First-principles data

formula; symmetry; case; method; result
Si0.46875Ge0.53125/Si0.0625Ge0.9375 on Si0.28125Ge0.71875(001); -; -; HSE06 with spin–orbit coupling; "electron barrier from the first layer into the second 0.264 eV; hole barrier from the first layer into the second -0.345 eV; theoretical first layer's gap 0.858 eV; theoretical second layer's gap 0.777 eV"
Fdd2 Au2O3(100) on P63/mmc WSe2(0001); -; -; r2SCAN+rVV10 with HSE06 band edges; "valence offset (film less substrate) -1.47 eV; conduction offset (film less substrate) -0.380 eV"
Sc6Sn2O; P-3m1; partner: Mg(0001); PBEsol; "work of adhesion to Mg(0001) by PBEsol 1.72 J/m²; wetting ratio with Mg(0001) by PBEsol 1.372"
polar orthorhombic hafnia-structured zirconia (210) with a silver (001) overlayer; -; -; r2SCAN+rVV10; spacing 2.00 Å